We ran r²SCAN on AlSbO4 in P2_12_12 and found that its volumetric mass density is 5.85 g/cm3, its E_hull (compound itself excluded from the hull) is 33 meV atom⁻¹ and its E_coh per atom is 5.20 eV atom⁻¹.